Simulation summary

DFT (LDA) gives a (001)-oriented film of intermetallic Au$_{2}$Ga$_{5}$ (≈10-Å-thick layer with the outermost Au substituted by Ag, indices in the ordered crystal's lattice basis) an E$_{vac}$ − E$_{F}$ of 4.4 eV.